Calculated properties

MoZrS4 [Cmmm], at 1 GPa by PET-OMAD-S (machine-learned potential) -> volume per atom 20.0 Å³ per atom
Mg₂PBr [P3m1, #156] by SevenNet-l3i5 (machine-learned potential) -> volume per atom 23.1 Å³ per atom
ilmenite-type CdSnO₃, (112̄0) biaxial strain, ε = +1.5% by PET-MAD-S 1.6 (machine-learned potential) -> volume per atom 13.2 Å³ per atom
V₂OTeI₂ [P4mm, #99], under 8 GPa by r2SCAN+rVV10 -> volume per atom 20.0 Å³ per atom
CoNiGeSi [P2₁, #4], (001) biaxial strain, ε = -0.8% by WC -> volume per atom 11.5 Å³ per atom
SnBi2Se4 [I-4m2] by PET-OMat-S (machine-learned potential) -> volume per atom 30.0 Å³ per atom
SnGeSeTe [P4/mmm] by GGA-PBE -> volume per atom 27.7 Å³ per atom
Ca₄CrRe₂O₁₂ [R3̄m, #166] by PBE+U -> volume per atom 12.0 Å³ per atom
Se₃Cl₂ [P2₁/c, #14], uniaxial [100] strain of -1.2% by PBE+D3(BJ) -> volume per atom 25.5 Å³ per atom
ordered In₀.₈Ga₀.₂As₀.₄Sb₀.₆ [R3m, #160] by PET-OMAD-S (machine-learned potential) -> volume per atom 30.8 Å³ per atom
PbSnPSb [R3m] by RPBE+D3 -> volume per atom 37.4 Å³ per atom
Si₈C₃Ge₅ [Pm, #6] by GGA-PBEsol -> volume per atom 17.1 Å³ per atom
VNbO₄ [Cmmm, #65], uniaxial [100] strain of +2.4% by MACE-MPA-0 (machine-learned potential) -> volume per atom 11.8 Å³ per atom
CdHg₂Te₃ [Imm2, #44], (001) biaxial strain, ε = +2.4% by GGA-PBEsol -> volume per atom 34.9 Å³ per atom
Mg3CdZn2S6 [Pm] by GGA-PBE -> volume per atom 22.6 Å³ per atom
LiGaSSe [P3m1, #156], (0001) biaxial strain, ε = +2% by PBE+D3(BJ) -> volume per atom 21.5 Å³ per atom